Computed values

At the M06-SX level, Au2GeSTe2 in P3m1 shows a density of states N(E) averaged over approximately EF ± 0.2 eV of 0.298 states/eV per atom.